Computed values

| compound | case | method | remark | peak cross-section of the O K-edge absorption (the only peak) [Mb] |
|---|---|---|---|---|
| amorphous InGaZnO4 | O atom (of a hydroxyl; neighbours Ga at 1.90 Å (which has 4 O), In at 2.17 Å (5 O); H at 0.981 Å; 0.98 Å from the defect) at interstitial H (charge +1; as a hydroxyl; nearest metals Ga at 2.5 Å, Ga at 2.6 Å, In at 2.6 Å, Ga at 2.9 Å and Zn at 3.1 Å), broadening = 1 eV, energy calibrated to expt. ZnO peak | LAK with a full core hole on r2SCAN geometries | not checked against measurements; a learned potential made the glass | 1.30 |